bare ruthenium(0001), reaction Hf(MeCp)2Me(OMe) → Hf(MeCp)2(OMe)* + Me* (Hf(MeCp)2Me(OMe) = methoxo(methyl)bis(methylcyclopentadienyl)hafnium) at a full inhibitor layer of 3-hexyne (bound by hexyne → C6H9* + ½ H2; 3.2 per nm²), less one molecule per cell,, cell footprint 1.57 nm² | optB88-vdW//r²SCAN+rVV10 (remark: not checked against measurements; a product has no bond to the surface, and might desorb) | reaction energy (from the separated reactants to the adsorbed products) 0.14 eV
cubic (B1) AlN with 8.33% cation-site Ca and 8.33% anion-site O substitution, unstressed, disorder represented by a single Al44Ca4N44O4 quasirandom cell | LDA (remark: the same calculation in r2SCAN+rVV10 missed its lab check) | energy relative to the wurtzite phase 204.2 meV per formula unit